Simulation summary

At the optB88-vdW//rev-vdW-DF2 level, Hf(N(CH3)2)2Cp(NH) adsorbed on Hf/N-terminated HfN(100) (remark: the same calculation in rev-vdW-DF2 missed its lab check) shows a reaction energy to form it from solid hafnium and gaseous CH4, NH3 and H2 of 2.97 eV.
According to r2SCAN ΔSCF on HSE06 geometries, an added N atom (bonded to 1 O at 1.50 Å, 1 Si at 1.74 Å and 1 In at 2.12 Å; 1.6 Å into the amorphous SiO2 from the interface) at an O vacancy with added N (charge +1; 1.6 Å into the amorphous SiO2 from the interface) in a stack of a-SiO2 on a-InGaZnO4 (model 2) (remark: atoms' shifts narrowly missed their lab check; one small model of the interface; a final state kept from drawing electrons into an empty level) has a N 1s photoelectron binding energy Eb (from the a-InGaZnO4 valence-band top, scale anchored to one experimental line) of 397.66 eV.
At the rev-vdW-DF2 level, the band of the rock of CH3 bonded to Al (the lower in wavenumber of 2 such; 2 modes per cell) at the reacting site after the step Hf-O-H* + AlMe3 → Hf-O-AlMe2* + CH4 (earlier: HfCl4 binds at O-H and loses Cl as HCl, then H2O replaces the grafted group's Cl with OH, releasing HCl (three times)) on α-cristobalite SiO2(101) with 4.9 single silanols per nm² (1.6 nm² cell) (remark: such values missed their lab check in r2SCAN+rVV10; the product may have lower forms) shows an ω_harm (intensity-weighted mean) of 594 cm-1.
At the PBEsol on r2SCAN geometries level, the point defect Ag_Si in ruthenium silicide (RuSi) (Pm-3m) (remark: not checked against measurements; may not be converged with the cell's size) shows a heat of solution of silver (references: bulk Ag and bulk Si) of 2.40 eV.
According to binary-encounter-Bethe (BEB) theory on G0W0 levels//ωB97X-D3(BJ), gaseous SnCl(OH)2 (name: chlorodihydroxotin) (remark: this method missed its lab check) has a maximum total electron-impact ionization cross section of 11.1 Å².
According to r2SCAN, a Zn atom (bonded to 4 O; 3.12 Å from the defect) at an O vacancy holding one H (charge -1; as H on metal; the missing O was bonded to 2 In, 1 Ga and 1 Zn; nearest metals In at 2.0 Å, In at 2.2 Å, Zn at 2.5 Å, Ga at 3.0 Å and Zn at 3.1 Å) in amorphous In-Ga-Zn oxide (In:Ga:Zn = 2:1:3) (remark: not checked against measurements; a learned potential made the glass; metals trap two of the electrons, and in HSE06 such forms are almost never as stable as charge +1; without the cell's charged background, about 0.2 eV higher per unit of positive charge; with the core hole its sign may differ) has an initial-state ΔBE(Zn 1s) vs. the Zn mean in the defect-free film of 0.48 eV and an initial-state zinc 1s core-electron binding energy minus that of the same atom without the defect of 0.02 eV.
According to HSE06, an Al dangling bond (backed by three N) with added OH near the interface of Si3N4 on the polar faces of Al0.25Ga0.75N (0.7 Å into the Al0.25Ga0.75N from interface 1, the metal face, (0001), of Al0.25Ga0.75N against Si3N4) (remark: one site in one model; the site was built around H, so may be tight; a lower structure may be missing; its depth differs with its charge; not checked against measurements) has a passivation reaction energy (exothermic negative), exchanging atoms with O2 and H2 gas molecules, Fermi level at mid-gap of Al0.25Ga0.75N of -3.64 eV and a passivation reaction energy (negative if exothermic) from H2O, releasing 1/2 H2, Fermi level at mid-gap of Al0.25Ga0.75N of -1.02 eV.
According to HISS, N-decorated O vacancy near the interface of amorphous Al2O3 on amorphous InGa3Zn2O8 (1.1 Å into the amorphous InGa3Zn2O8 from interface 1) (remark: one site in one model; a lower structure may be missing; the passivant doesn't stay bonded at the defect; includes a wider rearrangement of the stack; an unsure charge correction; not checked against measurements) has a nitrogen binding energy (positive when bound, relative to the free atom) for EF at the top of the valence band of amorphous InGa3Zn2O8 of 8.52 eV.
According to r2SCAN with semicore states, a Zn atom (bonded to 5 O at 2.01 to 2.17 Å) in amorphous phase of In-Ga-Zn-O with 5:1:6 cation stoichiometry (defect-free, quenched sample 6) (remark: such values missed their lab check; a learned potential made the glass) has an electric quadrupole interaction constant C_Q(⁶⁷Zn) of 16.2 MHz.
According to LAK on r2SCAN geometries, an O atom (bonded to 4 Zn; 2.88 Å from the defect) at an O vacancy holding one H (charge -1; as H on metal; the missing O was bonded to 5 Zn; nearest metals Zn at 2.0 Å, Zn at 2.0 Å, Zn at 2.2 Å, Zn at 2.4 Å and Zn at 2.5 Å) in amorphous GaZnO_x (Ga/Zn = 1/5) (remark: such values missed their lab check; a learned potential made the glass; it may ionize in a larger cell; metals trap two of the electrons, and in HSE06 such forms are almost never as stable as charge +1) has a ¹⁷O QCC (C_Q) of -2.43 MHz.
According to unimolecular rate theory on r2SCAN-D4//PBE0-D3(BJ), gaseous CH3CH2N(CH3)CH3 (10 Pa in 100 Pa of N2) (remark: the same calculation in ωB97M-V missed its lab check on main-group rates) has a common logarithm of the upper bound to the total one-step unimolecular thermal decomposition rate in s⁻¹ at 100 °C of -19.2, a common logarithm of the upper bound to the total one-step unimolecular thermal decomposition rate in s⁻¹ at 200 °C of -10.8, a common logarithm of the upper bound to the total one-step unimolecular thermal decomposition rate in s⁻¹ at 300 °C of -5.4, a common logarithm of the upper bound to the total one-step unimolecular thermal decomposition rate in s⁻¹ at 400 °C of -1.7 and a temperature at which the upper bound on the total single-step unimolecular decomposition rate constant reaches 0.01 s⁻¹ of 390 °C.
At the PBEsol on rescaled r2SCAN geometries level, a freestanding [111]-oriented nanowire, 0.87 nm in diameter, of osmium silicide (OsSi) (Pm-3m) (24 atoms per repeat, as Os12Si12, 300 K, current along the wire) (remark: not checked against measurements) shows a ballistic conductance Gb of 7.34 G₀, a ballistic conductance per unit cross-sectional area of 0.950 ×10¹⁵ S/m², a (G_bal/A)/(G_bal/A)_bulk of 1.96 and a conductivity normalised by its bulk value at the same constant τ of 0.712.